Computed values

Calculations on an ultrathin sheet of TlCaSCl with HSE06 yield a calculated band gap of 3.7 eV.

Calculations on ordered Ga0.5Al0.25In0.25P0.25As0.75 in Pmm2 (2 + 2 superlattice) with HSE06 yield a calculated band gap of 1.3 eV.

Calculations on AgCdZn4NiFe in Pmm2 (2 + 2 superlattice) with r²SCAN yield a calculated band gap of 0.0 eV.

Calculations on anti-CdI2-type dititanium oxide with r²SCAN yield a calculated band gap of 0.0 eV.

Calculations on gamma-molybdenum monocarbide in P-6m2 with WC yield a calculated band gap of 0.0 eV. Experimentally, MoC (NaCl type, Fm-3m) has a band gap of 0 eV (a metal, no gap).

Calculations on AlSiP in P3m1 with PBEsol yield a calculated band gap of 0.9 eV.

Calculations on Cu2Ni2InSb in Imm2 (1 + 1 superlattice) with PBEsol yield a calculated band gap of 0.0 eV.

Calculations on HfTiO in P2/c (2 + 2 superlattice) with LDA yield a calculated band gap of 0.0 eV.

With N12-SX, we obtain for ZnMnSr2O2SeS in P3m1 (1 + 1 superlattice) a calculated band gap of 2.5 eV.

With evGW0@PBEsol, we obtain for beta-PbO in Pbcm a calculated band gap of 2.7 eV. Experimentally, it has a band gap of 2.7 eV (β-PbO massicot, orthorhombic).

With HSE06, we obtain for MgCaSrPAs in Cmc21 a calculated band gap of 1.8 eV.

Calculations on Hg3ZnSe2Te2 in P3m1 with vdW-DF-cx yield a calculated band gap of 0.0 eV.

With HSE06, we obtain for VCaSrO3 in P2/m (1 + 1 superlattice) (remark: not the ground state) a calculated band gap of 1.8 eV.

With HSE06, we obtain for Si2Ge2N4SO in Cm (2 + 2 superlattice) a calculated band gap of 5.0 eV.

With PBEsol+DMFT, we obtain for RhNa2SbSe4 in P2/m (1 + 1 superlattice) a calculated band gap of 0.0 eV.

Calculations on rock-salt PbSe in Fm-3m with HSE06 yield a calculated band gap of 0.7 eV. In experiments on it, the band gap is 0.27 eV (halite).